DFT (r2SCAN) gives AgPd<sub>2</sub>S<sub>4</sub> [Fd-3m] an interband ε<sub>2</sub> at 3 eV of 13 and an interband ε<sub>2</sub> at 5 eV of 3.2.